- α-quartz silicon dioxide, [11̄00]–[0001] shear strain: +6.75%: HSE06 hybrid DFT calculated band gap 7.54 eV [experiment: unstrained SiO2 (α-quartz, P3121): band gap = 8.9 eV]